DFT results

| compound | symmetry | case | method | remark | substitutional energy [eV] |
|---|---|---|---|---|---|
| Ac1 Bi1 K2 Se4 | P2/m, #10 | La_Ac defect, 1 in 4 | r²SCAN+SOC | doubtful: it includes the strain energy of another functional's geometry | -0.1 |
| Al1 Na1 Si1 | P4/nmm, #129 | Ga_Si defect, 1 in 8 | DFT-r2SCAN | doubtful | 0.1 |
| Al4 Co2 Ta1 Ti1 | Pmm2, #25 | Nb_Ta defect, 1 in 4 | BEEF-vdW | - | -0.2 |
| Cu1 La4 Pt3 | Pmm2, #25 | Al_Pt defect (site 3 of 3), 1 in 12 | r²SCAN+SOC | doubtful: it includes the strain energy of another functional's geometry | 1.9 |
| full-Heusler HfNi2Sn | Fm-3m | W substituting for Hf, 1 in 8 | r²SCAN+SOC | doubtful | 2.7 |
| As3 Ga1 In4 P2 | P1, #1 | Sn_P defect (next to 1 Ga and 3 In), 1 in 6 | r²SCAN+rVV10 | doubtful | 1.8 |
| Ni3C | P6322 | Pd substituting for Ni, 1 in 18 | r²SCAN-L | doubtful: it includes the strain energy of another functional's geometry | 0.5 |
| SnSb3 | R-3m | Al substituting for Sb, 1 in 24 | vdW-DF-C09 | doubtful: it includes the strain energy of another functional's geometry | 0.4 |
| As2 Ba1 Mg1 Sn1 | Cc, #9 | K_Ba defect, 1 in 6 | DFT-r2SCAN | doubtful: it includes the strain energy of another functional's geometry | 1.3 |
| Ca1 Ga1 Li1 N2 | P21/c, #14 | P_N defect (site 2 of 2), 1 in 16 | DFT-PBEsol | - | 1.5 |
| Sb2 Sn1 Te4 | R-3m, #166 | Cd_Sb defect, 1 in 8 | SevenNet-l3i5 (machine-learned potential) | doubtful: it includes the strain energy of another functional's geometry | -0.3 |
| Mg1 Pb3 S6 Sn2 | P3m1, #156 | P_S defect (site 6 of 6), 1 in 18 | DFT-HSE06 | doubtful: the cells may differ in a second way, such as a distortion that only some of them made, so their differences needn't come from the stated change | 2.0 |